First-principles data

Task: estimate the r2SCAN+rVV10 result for a gain peak (mostly the antisymmetric C-H stretch of CH2 bonded to C and Si) in the infrared difference spectrum (after less before, reacting groups only, field normal to the surface, 20 cm-1 line width) of the step O-H* + Si(nPr)Cl3 → O-Si(nPr)Cl2* + HCl on a-SiO2 with 4.1 surface OH sites per nm² (1.5 nm² surface cell) (remark: not checked against measurements; one small patch, and a learned potential made the glass; the product may have lower forms).
Answer: infrared intensity gained (per cell, as that of one line of the same height) 6.9 km/mol

Task: estimate the LAK + a wind-force scattering model result for the vacancy-mediated Al self-diffusion jump in Al3Cu2 in P-3m1 (Al(1a) → Al(2d) jump, d = 2.94 Å, fractional displacement (0.33, 0.67, 0.35)) (remark: the same calculation in r2SCAN missed its lab check; the calculated sign isn't robust).
Answer: electron-wind coefficient K, the wind's effective charge times the resistivity (negative if pushed along the electron flow) (current along the jump) -19 μΩ cm

Q: What does r2SCAN give for 4H-SiC (P63mc) at a substitutional N doping level of 3.8×10²⁰/cm³ (0.781% of C lattice sites) (uncharged dopants in a regular array, each on a hexagonal site next to 4 silicon atoms, r2SCAN lattice as before doping, 3m symmetry at the dopant, SOC ignored) (remark: not checked against measurements; another form is close in energy, and other methods may prefer it)?
A: The dopant scattering potential for electrons (rms matrix element times cell volume, between states 1.18 Å⁻¹ apart and 0.00 eV from the band edge) is 34 eV Å³.

Task: estimate the harmonic transition-state theory on r2SCAN+rVV10//rev-vdW-DF2 result for the breakup of surface-bound SiH2Cl2 into surface-bound SiHCl2 and H fragments on (021)-oriented, Si-terminated C49 TiSi2 (crystal axes chosen so that a < c < b) (remark: the same calculation in rev-vdW-DF2 missed its lab check on barriers; no saddle was found on the path).
Answer: log10 of the forward rate constant in s⁻¹ (200 °C) 12.1, log10 of the forward rate constant in s⁻¹ (300 °C) 12.2, log10 of the forward rate constant in s⁻¹ (400 °C) 12.3, log10 of the backward rate constant in s⁻¹ (300 °C, per site at unit coverages) 2.8 and log10 of the reaction probability per collision from the gas (300 °C) -0.9

Q: What does PBE0-D3(BJ)//ωB97X-D3(BJ) give for the reaction NHCl2(g) → NCl2(g) + H(g) (remark: not checked against measurements)?
A: The bond dissociation energy at 0 K is 3.18 eV.

Task: estimate the a mean-field microkinetic model on optB88-vdW//rev-vdW-DF2 (worse than guessing on published processes) result for thermal ALD of iridium from (1,3-butadiene)(cyclopentadienyl)iridium and O3 on Ir(111) (doses: 10 Pa for 2 s then 100 Pa for 10 s, with 5 s purges) (remark: this model missed its lab check; the model has no sink for the precursor's carbon, so any that stays limits growth; no sign that the precursor is stable; saturation is unsure, as dense layers rebuild the surface; near this end, the outcome rests on a by-product's vapour pressure, which is very unsure).
Answer: highest temperature of the ALD window (scanned from 50 to 400 °C) 375 °C

Task: estimate the r2SCAN+rVV10//rev-vdW-DF2 result for AlClI* → AlCl* + I* on the Al-terminated θ-CuAl2(001) surface (remark: the same calculation in rev-vdW-DF2 missed its lab check; the saddle has no imaginary mode on a rigid slab).
Answer: activation barrier from the adsorbed reactant 0.49 eV

Q: What does r2SCAN+rVV10 give for polar Pca2₁ Hf0.5Zr0.5O2 containing Ca on 3.12% of cation sites together with compensating O-site vacancies on 1.56% of O sites (Zr16Hf15CaO63 SQS supercell, one configuration, matched to the polar phase's (001) plane at -3% biaxial strain, own lowest-energy orientation) (remark: not checked against measurements)?
A: The energy relative to the polar Pca21 film is -62.6 meV per formula unit.

Q: What does DD-PBE0 on HSE06 geometries give for interstitial C next to interstitial N in 4H-SiC in P63mc (4H polytype, charge 0, spin 1/2, about C1 symmetry, nucleus: N with 1 C at 1.43 Å and 2 Si at 1.65 to 1.72 Å, part of the defect, 2.22 Å from the atom with the most spin) (remark: this charge is never the stable one)?
A: The isotropic ¹⁴N hyperfine coupling a is -0.04 MHz, the axial ¹⁴N hyperfine coupling b (A∥ = a + 2b) is -0.33 MHz and the net spin on the atom (in its Voronoi cell) is 0.013 electrons.

Q: What does r2SCAN give for an In atom (bonded to 4 O; 3.89 Å from the defect) at interstitial H (charge -1; as a hydroxyl; nearest metals Zn at 2.5 Å, Ga at 2.6 Å, Zn at 2.6 Å, Zn at 2.6 Å and In at 2.7 Å) in amorphous In-Ga-Zn oxide (In:Ga:Zn = 3:1:2) (remark: such values missed their lab check, which had only other elements; a learned potential made the glass; it may ionize in a larger cell; metals trap two of the electrons, and in HSE06 such forms are almost never as stable as charge +1; includes a lasting rearrangement of the glass; the sign means little, as η is near 1)?
A: The quadrupole coupling C_Q of ¹¹⁵In is 284 MHz and the field-gradient asymmetry η is 0.92.

Q: What does r2SCAN give for a Ga atom (bonded to 6 O; to 5 O without the defect; 2.60 Å from the defect) at interstitial H (charge -1; as a hydroxyl; nearest metals Zn at 2.2 Å, Ga at 2.2 Å, Ga at 2.6 Å, Zn at 2.8 Å and In at 3.1 Å) in InGaZnO4 in the amorphous phase (remark: such values missed their lab check; a learned potential made the glass; metals trap two of the electrons, and in HSE06 such forms are almost never as stable as charge +1; includes a lasting rearrangement of the glass; the sign means little, as η is near 1)?
A: The quadrupole coupling C_Q of ⁷¹Ga is -13.6 MHz and the field-gradient asymmetry η is 1.

Task: estimate the ωB97M-V//ωB97X-D3(BJ) result for gaseous WI2 (name: tungsten diiodide) (remark: not checked against measurements).
Answer: vertical ionization energy 7.92 eV, adiabatic ionization energy 7.84 eV and adiabatic electron affinity 2.35 eV

Q: What does LAK give for Pt5Ca in P6/mmm (remark: not checked against measurements)?
A: The Fermi surface area summed over both spins is 25.9 Å⁻², the mean Fermi velocity is 6.35 ×10⁵ m/s and the density of states at the Fermi level is 0.500 states/(eV atom).

Task: estimate the binary-encounter-Bethe (BEB) theory on Hartree-Fock orbitals with an ωB97M-V threshold result for gaseous CoI2 (name: cobalt diiodide) (remark: not checked against measurements; Hartree-Fock's electronic state may differ from DFT's).
Answer: total electron-impact ionization cross section at 10 eV 0.0590 Å², total electron-impact ionization cross section at 12 eV 1.31 Å², total electron-impact ionization cross section at 15 eV 4.01 Å², total electron-impact ionization cross section at 20 eV 7.34 Å², total electron-impact ionization cross section at 30 eV 11.0 Å² and total electron-impact ionization cross section at 50 eV 13.0 Å²

Task: estimate the r2SCAN+rVV10 result for a top Hf atom (originally bonded to 6 F) carrying 1 hfac (the surface has 1 F fewer) on glassy HfF4 (1.39 nm² supercell) (remark: one site of one small amorphous model).
Answer: Bader charge of the Hf atom 2.88 e, total Bader charge of the ligands -0.65 e, outward displacement of the Hf atom 0.06 Å, length of the Hf atom's shortest bond to the surface 2.10 Å and number of the Hf atom's remaining bonds to the surface 4

Q: What does r2SCAN with HSE06 band edges give for magnesium incorporated on the gallium sublattice in wurtzite GaN in P63mc (chemical potentials referenced to the elemental phases) (remark: not checked against measurements)?
A: The formation energy with Fermi level in mid gap is 0.31 eV and the most stable charge with Fermi level in mid gap is -1 e.

Task: estimate the HSE06 result for a carbon–hydrogen defect pair (C_O–H_i) in monoclinic ZrO2 in P21/c (0 charge state, spin-1/2, at the O site with 3 Zr neighbors at an average distance of 2.09 Å, near-C1 symmetry) (remark: this charge is never the stable one).
Answer: net spin on all the C atoms 0.69 electrons, net spin on all the H atoms 0.06 electrons, net spin on all the O atoms 0.17 electrons and net spin on all the Zr atoms 0.08 electrons

Q: What does LDA give for wurtzite Al0.67Sc0.33N with Ga on 33.3% of the cation sites (stress-free, one quasi-random Sc16Al16Ga16N48 cell)?
A: The longitudinal sound speed along c at open circuit is 7.64 km/s.

Q: What does optB88-vdW//rev-vdW-DF2 give for the reaction Mo((CH3)3CN)2(N(CH3)2)2* → Mo(CH3C(CH2)(CH3)N)((CH3)3CN)(N(CH3)2)2* + H* on Mo(110) precovered with 11.4 Si per nm² (supercell area of 1.75 nm²) (remark: the same calculation in rev-vdW-DF2 missed its lab check on clean surfaces' barriers; the surface itself rearranges)?
A: The activation barrier from the adsorbed reactant is 1.58 eV.

Task: estimate the rev-vdW-DF2//r2SCAN+rVV10 result for the reaction SiMe3(NMe2) → C5H14NSi* + H* (by C-H scission; SiMe3(NMe2) = (dimethylamino)trimethylsilane) on Pt (111), bare (surface cell area 1.07 nm²) (remark: not checked against measurements; its electronic state is in doubt).
Answer: reaction energy (from the separated reactants to the adsorbed products) -1.43 eV

Q: What does r2SCAN+rVV10 give for a free-standing (100) film of 8 cation layers cut from α-PbO2-type (Pbcn) TiO2 (indexed on a 4.5 × 5.5 × 4.9 Å cell, bare) (remark: not checked against measurements)?
A: The mean bond length of O bound to 2 cations (at the surface) is 1.82 Å, the mean Bader charge of O bound to 2 cations (at the surface) is -1.04 e, the mean bond length of O bound to 3 cations (at the surface) is 1.96 Å and the mean Bader charge of O bound to 3 cations (at the surface) is -1.19 e.

Q: What does r2SCAN + a Boltzmann size-effect model give for InCu4Ca in F-43m (single-crystalline, (110) top surface, in-plane current with I ⟂ [1-10], specularity parameter p = 0 at all surfaces) (remark: not checked against measurements; its bulk resistivity comes from a calculation that missed its lab check)?
A: The square-wire resistivity at 295 K (5 nm wide) is 36.4 μΩ cm, the square-wire resistivity at 295 K (10 nm wide) is 25.5 μΩ cm and the square-wire resistivity at 295 K (20 nm wide) is 19.8 μΩ cm.

Q: What does r2SCAN give for H_i in a-In-Ga-O (In:Ga = 1:1) (charge state +1, H forms a hydroxyl on an O with two In neighbours (2.13, 2.16 Å) and one Ga (2.28 Å), nearest other O 1.85 Å from H) (remark: a learned potential made the glass; this method's wavenumbers just missed their lab check)?
A: The harmonic O-H stretch wavenumber is 3333 cm-1, the O-H bond length is 0.985 Å and the Bader charge of H is 0.63 e.

Q: What does r2SCAN + T-matrix and Boltzmann transport give for zirconium incorporated on the aluminum sublattice in alpha-Al2O3 in R-3c ([defect] = 1×10²⁰ cm⁻³, q = +1, ignoring scattering from mobile carriers) (remark: this method missed its lab check on dopants that give free carriers; the defect's scattering is probably a little low)?
A: The lattice thermal conductivity at 300 K (perpendicular to c) is 28.7 W/(m K) and the lattice thermal conductivity at 300 K (along c) is 28.9 W/(m K).